DFT results

| Compound | Symmetry | Case | Method | Remark | Result |
|---|---|---|---|---|---|
| a-Si₃N₄ with 4.3 NH₂/nm² and 4.3 NH/nm² | - | benzotriazole adsorbed, 1.16 nm² cell | ωB97M-V//r²SCAN+rVV10 | not checked against measurements; one patch of a glass that a learned potential made; the slab has a lower form | energy of molecular adsorption, with negative values meaning bound -1.14 eV |
| gaseous trichloro(propyl)silane (Si(nPr)Cl3) | - | Cl atom (bonded to Si; one of 3 alike), isolated molecule | PBEsol ΔSCF on r²SCAN+rVV10 geometries | - | Cl 2p3/2 photoelectron peak position on a vacuum-referenced binding-energy scale calibrated with one experimental line 206.13 eV; Cl 2p3/2 binding energy minus that of Cl bonded to H in gaseous HCl -1.26 eV |
| α-cristobalite SiO2(101) with 4.9 single silanols per nm² | - | surface O atom (bonded to Si; accepting an H bond from N, accepting an H bond from O; level with the adsorbate-free surface's top heavy atom) beside reacted Zr(NMe2)4 (turned into C8H26N4Zr (with H2 from the slab, on O)), coverage 0.61 per nm² | r²SCAN ΔSCF on r²SCAN+rVV10 geometries | its lab check passed, but had no case like this; other products may be lower | O 1s BE (vs. E_vac of the adsorbate-free surface, one-point calibration to experiment) 534.99 eV; O 1s binding energy shift relative to the substrate peak -2.98 eV; initial-state component of the O 1s binding energy shift with respect to the substrate line -2.38 eV; final-state contribution to the O 1s core-level shift relative to the substrate peak -0.60 eV |
| SiC | P6₃mc | 4H polytype, in tension along [0001], other stresses relaxed | r2SCAN meta-GGA | - | lateral strain in the [21̄1̄0] direction at 1% elongation -0.1 %; lateral strain in the [21̄1̄0] direction at 2.5% elongation -0.2 %; lateral strain in the [21̄1̄0] direction at 5% elongation -0.3 %; lateral strain in the [21̄1̄0] direction at 7.5% elongation -0.4 %; lateral strain in the [21̄1̄0] direction at 10% elongation -0.4 %; lateral strain in the [21̄1̄0] direction at 12.5% elongation -0.4 % |
| freestanding (100)-oriented tetragonal ZrO₂ (P42/nmc) thin film with a thickness of 8 cation layers | - | indexed on a 3.6 × 3.6 × 5.2 Å cell, with 3 × (O replaced by 2 F) on each face per 37 Å² cell | r²SCAN+rVV10 | not checked against measurements; it may have no barrier to the lower form; only metastable | mean bond length in cation plane 7 from the higher-E_vac surface 2.157 Å; mean bond length in cation plane 8 from the higher-E_vac surface 2.063 Å |
| bare NiSi(010), in the setting Pnma, whose b is the shortest axis | - | C atom (bonded to 3 H and C) of intact adsorbed EtCOOH, coverage 0.89 per nm² | r²SCAN ΔSCF on r²SCAN+rVV10 geometries | its lab check passed, but had no case like this; the thin slab distorts; the surface is metastable, as it has a lower form; at best metastable, as a reacted form is lower; a bond of the surface opens | BE(C 1s) relative to the Fermi edge with single-line experimental calibration 284.41 eV |
| cyclo[CH(O)CHCHCHCH]* → cyclo[CCHCH(O)CHCH]* + H* on Ir(211) | - | - | harmonic transition-state theory on RPBE//rev-vdW-DF2 | - | log10(k_f/s⁻¹) at 200 °C 3.2; log10(k_f/s⁻¹) at 300 °C 4.9; log10(k_f/s⁻¹) at 400 °C 6.2; log10 of the reverse rate constant in s⁻¹ at 300 °C, per site at unit coverages 8.1 |
| scission by HF(aq) with CH3COOH(aq) of the Si–N bond in the Si(OH)₃-NHSiH₃ cluster model of SiN_x | - | 3 further explicit waters, etchant at 1 mol/L, its parts already together, associative path | LC-ωPBE-D3(BJ)/SMD//B3LYP-D4 | this method missed its lab check; the change with temperature is unreliable; ωB97M-V's Si-N barriers are far below those from measured etch rates | base-10 logarithm of the per-bond Eyring rate in s⁻¹ at 80 °C and a pre-associated etchant concentration of 1 mol L⁻¹ 5.9 |
| Ti(NH₂)I₃* + H* -> Ti(NH₂)I₂* + HI* on N/Ti-terminated TiN (100) | - | - | r²SCAN+rVV10//rev-vdW-DF2 | the same calculation in rev-vdW-DF2 missed its lab check; only an estimate, as no saddle converged; the top lies below the separated reactants or products | activation barrier with respect to the separately adsorbed reactants 2.10 eV |
| heterostructure of monolayer GaS on polar monolayer α-In₂Se₃ | - | 2×2 on √3×√3 cells, rotated by 30°, the polar layer strained to fit, the polar layer's dipole towards GaS, which lies on its fourfold side | HSE06 on r²SCAN+rVV10 geometries | not checked against measurements | computed energy gap 1.47 eV |
| unpassivated GaN(101̄0) surface | - | etch step *NH2 + *NH → *N + NH3(g) (NH3 forming from NH2 and a neighbouring NH; once the site has reacted with 3 HCl), 0.99 nm² cell | rev-vdW-DF2//r²SCAN+rVV10 | not checked against measurements; the initial surface may have a lower form | activation barrier 3.01 eV; E(TS) − E(adsorbed products) 0.57 eV |
| bare Si(100) p(2×2) surface with tilted dimers | - | Ta atom (bonded to 5 Cl, and to Si of the surface) of intact adsorbed TaCl5, coverage 0.85 per nm² | r²SCAN on r²SCAN+rVV10 geometries | partly dissociated, with a bond stretched by over 18%; at best metastable, as a reacted form is lower | ground-state q_Bader(Ta) 2.13 e |
| Nb on Mo's site in free-standing monolayer MoSi2N4 | - | - | HSE06 hybrid DFT | such values missed their lab check | (0/-) thermodynamic transition level above the valence band edge 0.56 eV; (0/-) thermodynamic transition level below the conduction band edge 1.72 eV; absolute (0/-1) transition level (vacuum level = 0) -5.23 eV |
| SiCl2 adsorbed on Si-terminated ZrSi2(021) (axes c < a < b) | - | - | rev-vdW-DF2 | - | minimum Si-Si bond length between adsorbate and surface 2.40 Å; minimum bond length from adsorbed-species silicon to surface zirconium 3.29 Å; r_max(Cl–Si), adsorbate-internal bonds 2.11 Å |
| reaction SiF₃(NCO)(g) + e⁻ → SiF₃⁺(g) + NCO(g) + 2e⁻ | - | - | r²SCAN-D4//ωB97X-D3(BJ) | not checked against measurements | thermochemical threshold at 0 K 14.52 eV |
| ZnTe | F-43m | antiphase boundary on (110), after sliding sideways from the ideal structure, under 2% compressive biaxial strain in the plane | r2SCAN meta-GGA | - | excess volume per unit fault area, ΔV/A 0.131 Å |